LiRuF6 [R-3], (0001) surface, ending in half a plane of Li over 3 F, from the bulk band edges
functional: HSE06
ionization potential: 10.89 eV

K2NiF4-type K2MnF4, (101)-oriented surface, top layer half a plane of F, then K, from the bulk band edges
functional: HSE06
ionization potential: 5.18 eV

K6Si2OS6 [P21/c], (010) surface, ending in K over S and K, from the bulk band edges
functional: r2SCAN+rVV10
ionization potential: 3.87 eV

Sr4PtZr3O12 [P-1], (001)-oriented surface, top layer Sr2O2, then 2 O, from the bulk band edges
functional: r²SCAN
ionization potential: 3.49 eV

Sr2Sc2(B2O5)(BO3)2 [P-1], (010)-oriented surface, top layer O, then SrO, from the bulk band edges
functional: HSE06
ionization potential: 7.30 eV

NASICON-type BaZr4(PO4)6, (0001)-oriented surface, top layer Zr, then 3 O, from the bulk band edges
functional: r²SCAN
ionization potential: 8.62 eV

ordered Sr0.5Ca0.5O [I41/amd], (100)-oriented surface, top layer SrCaO2, then SrCaO2, from the bulk band edges
functional: r²SCAN
ionization potential: 4.03 eV

zinc-blende Ge0.5Si0.5, (110)-oriented surface, top layer GeSi, then GeSi, from the bulk band edges
functional: HSE06
ionization potential: 5.12 eV

CdRh2O4 [Fd-3m], (100) surface, ending in half a plane of Cd over 2 O, from the bulk band edges
functional: HSE06
ionization potential: 5.37 eV

InGa2Cl7 [Pna21], (010)-oriented surface, top layer Cl, then half a plane of Cl and Cl, from the bulk band edges
functional: r2SCAN+rVV10
ionization potential: 7.02 eV

Sr6MnIn(BO3)6 [P-1], (1-12)-oriented surface, top layer O, then O, 2 O, B and Sr, from the bulk band edges
functional: HSE06
ionization potential: 6.30 eV

LiSrSb [Pnma], (101)-oriented surface, top layer Sb, then 2 Sr, from the bulk band edges
functional: r2SCAN+rVV10
ionization potential: 3.15 eV